Simulation summary

Crystal & Case & Theory & Remark & Binding energy of one added Cu atom [eV] \\
\hline
orthorhombic MgSnN2 & Cu_i defect & r2SCAN meta-GGA & may include the filling of a band & -3.43 \\